Sc2CuGa3 (space group P3m1, No. 156) | HISS | average DOS within approximately ±0.2 eV of the Fermi level 0.154 states/eV per atom
MnGaGe (space group P4/nmm, No. 129) | r2SCAN-L | average DOS within approximately ±0.2 eV of the Fermi level 0.449 states/eV per atom | spin polarization near the Fermi level 31.33 % | maximum spin magnetic moment on a single atom 2.362 Bohr magnetons [measured: ordered moment 1.66 μB (Cu2Sb type, for Mn, M(I) site)]
SrAu2MgSn (space group I-4m2, No. 119), in the SrAu2ZnSn lattice | DFT-r2SCAN | average DOS within approximately ±0.2 eV of the Fermi level 0.502 states/eV per atom | polarization-averaged intraband plasma energy 5.019 eV | in-plane Drude plasma frequency 5.034 eV | intraband plasma frequency ω_p (E ∥ c) 4.988 eV | ρ_0λ averaged over transport directions 14.51 10⁻¹⁶ Ω m² | ρλ figure of merit for basal-plane transport 13.48 10⁻¹⁶ Ω m²
YZn2Ge (space group P4/mmm), +0.8% biaxial strain in the (001) plane | SCAN+rVV10 | average DOS within approximately ±0.2 eV of the Fermi level 0.268 states/eV per atom | ⟨v_F⟩ 9.674 10⁵ m/s | ΔE vs. the undeformed cell 1.226 meV/atom | mean in-plane stress (negative in compression) 1.462 GPa
Pb7C3 (space group Imm2) | r2SCAN+rVV10+SOC | average DOS within approximately ±0.2 eV of the Fermi level 0.304 states/eV per atom
Zr3S4Te2 (space group P3m1, No. 156), (0001) biaxial strain, ε_∥ = -3%, ε_⊥ = 0 | r2SCAN+D3(BJ) | average DOS within approximately ±0.2 eV of the Fermi level 0.255 states/eV per atom | ΔE vs. the undeformed cell 21.12 meV/atom | mean in-plane stress (negative in compression) -4.469 GPa
La2RhTe (space group R-3m) | DFT-PBEsol | average DOS within approximately ±0.2 eV of the Fermi level 0.627 states/eV per atom | ⟨v_F⟩ 4.304 10⁵ m/s | polycrystalline shear modulus in the Voigt-Reuss-Hill approximation 27.22 GPa | Young's modulus (Voigt–Reuss–Hill average) 71.82 GPa | elastic modulus C11 100.6 GPa | elastic modulus C12 43.43 GPa
CaPtAl (space group P-62m, No. 189) | HSE12s | average DOS within approximately ±0.2 eV of the Fermi level 0.335 states/eV per atom